Calculated properties

(0001) surface of fluorinated α-Al$_{2}$O$_{3}$, 10.2 F atoms/nm², reaction Al* + F* + Zn(C2H5)2(g) → Al(C2H5)* + ZnF(C2H5)(g) at a top Al atom (originally bonded to 3 F and 3 O), after surface restructuring, in a cell of 1.37 nm² by RPBE//r2SCAN+rVV10 (remark: not checked against measurements; a state may be metastable; the surface has many rebuilt forms, and lower ones may exist) => ΔE of ligand uptake 0.63 eV
β-ZrF$_{4}$(100) decorated with a single ZrF$_{4}$ unit, reaction Zr(NH2)3* + F* + NH3(g) → Zr(NH2)4* + HF(g) at the added Zr atom (originally bonded to 6 F), 1.54 nm² supercell by rev-vdW-DF2//r2SCAN+rVV10 (remark: not checked against measurements; a state may be metastable) => ΔE of ligand uptake 1.00 eV